First-principles data

Compound; Space group; System; Method; Remark; Result
the gas-phase dissociation TeO2Br → TeO2 + Br; -; -; PBE0-D3(BJ)//ωB97X-D3(BJ); not checked against measurements; bond cleavage energy at 0 K 1.00 eV
NbSi2; P6_222; substitutional Nb on the Si sublattice paired with a single Si vacancy; RPBE + transition-state theory with r²SCAN vibrations; the same calculation in r2SCAN missed its lab check on diffusion in compounds; log10(D_defect,c / cm² s⁻¹) at 300 °C -16.1
aqueous cleavage of the Si-Si bond of SiH3-SiH3 (a cluster model of silicon) by F⁻; -; 3 additional explicit H₂O, etchant at 1 mol L⁻¹, associative reaction path; ωB97M-V/SMD//B3LYP-D4; "this method missed its lab check; no saddle was found, so a constrained structure stands in for it; in ωB97M-V/SMD it lies below a neighboring minimum, so is no barrier from that side"; free energy of the Si–Si cleavage transition state TS2 at 25 °C relative to the reactants at infinite separation 81.1 kJ mol⁻¹
YAl2; Fd-3m; antisite mixing between the sublattices, LRO parameter 0.76, ordered = 1, random = 0; DFT (PBEsol); -; "calculated density 3.86 g cm⁻³; volumetric strain with respect to the ideal crystal with an equal number of sites (error bar of at least 0.5 percentage points) 3.1 %"
bare α-Al2O3(0001); -; "surface Al atom (bonded to 3 O, and to N of the adsorbate; 0.5 Å above the adsorbate-free surface's top heavy atom) beside the adsorbed product of the step Hf(NEtMe)4 → Hf(NEtMe)3* + NEtMe*, coverage 0.73 per nm²"; PBEsol ΔSCF on r²SCAN+rVV10 geometries; "its lab check passed, but had no case like this; its calibration, in a metal, may not carry over; the product may have lower forms"; BE(Al 2p3/2) relative to E_vac of the surface prior to adsorption (single-line experimental calibration) 77.02 eV
Mg-Ta co-doped wurtzite AlN with 25% Mg and 12.5% Ta on the cation sites; -; (0001) epitaxial film, +2% biaxial strain, alloy modeled by one Al30Mg12Ta6N48 SQS; DFT (PBEsol); the same calculation in r2SCAN+rVV10 missed its lab check; "ε∞,⊥ 5.24; ε∞,∥ 5.71"
TiSi2(001) (Strukturbericht C54, clean surface); -; "C atom (in CH3; bonded to 3 H, and to Si of the surface) of reacted InMe3 (split into C2H6In (on Si and Ti) and CH3 (on Si)), areal coverage of 0.64 per square nanometer"; PBEsol ΔSCF on r²SCAN+rVV10 geometries; "not checked against measurements; the thin slab distorts; the surface is metastable, as it has a lower form; other products may be lower"; shift in carbon 1s binding energy from that of carbon bonded to 3 H and In in trimethylindium vapour, on adding the work function of the surface without the adsorbate -1.45 eV
amorphous InGaZnO4; -; "O atom (bonded to 2 In and 1 Ga; 3.87 Å from the defect) at an O vacancy holding two H (charge +2; as one H on metal and a hydroxyl; the missing O was bonded to 2 In, 1 Ga and 1 Zn; nearest metals Ga at 2.0 Å, In at 2.2 Å, Zn at 2.5 Å, In at 2.5 Å and Zn at 3.2 Å)"; r2SCAN meta-GGA; "such values missed their lab check; a learned potential made the glass"; "¹⁷O quadrupolar coupling constant C_Q 4.53 MHz; quadrupolar asymmetry 0.42"
gaseous nPrOH; -; name: 1-propanol; ωB97M-V//ωB97X-D3(BJ); -; "oxygen 2p content of the orbital vacated by vertical electron removal 65 %; hydrogen 1s content of the orbital vacated by vertical electron removal 20 %; carbon 2p content of the orbital vacated by vertical electron removal 14 %; r_rms (ionized orbital, vertical ionization) 1.4 Å"
surface reaction CH2C(CH2)N(ads) → CH2CN(ads) + CH2(ads) on NiSi(111); -; -; non-spin-polarized r²SCAN+rVV10//rev-vdW-DF2 in VASP; "the same calculation in rev-vdW-DF2 missed its lab check; these minima needn't be the lowest"; "forward barrier height from the neighbouring reactant-side minimum to the transition state 1.089 eV; reverse Ea from the product-side minimum next to the TS 0.227 eV"
fluorine ad-atom on a single freestanding sheet of 2H-phase MoSe2; -; -; HSE06 hybrid DFT; such values missed their lab check; "(+/0) defect level above the top of the valence band 0.45 eV; (+/0) defect level below the bottom of the conduction band 1.52 eV; (+1/0) transition level referenced to vacuum -5.27 eV; (0/-) defect level above the top of the valence band 0.91 eV; (0/-) defect level below the bottom of the conduction band 1.06 eV; (0/-1) transition level referenced to vacuum -4.81 eV"
*CH2C(CH)CH2 + *O → *CH2C(C)CH2 + *OH on Ru(10-15); -; -; r²SCAN+rVV10//rev-vdW-DF2; not checked against measurements; ΔrE for separately adsorbed species -0.38 eV